DFT results

Within LAK on r2SCAN geometries, an O atom (bonded to 2 In, 1 Ga and 1 Zn; 3.19 Å from the defect) at interstitial H (charge +1; as a hydroxyl; nearest metals Ga at 2.3 Å, Ga at 2.4 Å, In at 2.6 Å, Ga at 3.0 Å and Ga at 3.0 Å) in a-InGaZnO4 cooled at a rate of 3 × 10¹² K/s (remark: such values missed their lab check; a learned potential made the glass) is found to have a quadrupole coupling C_Q of ¹⁷O of 2.76 MHz.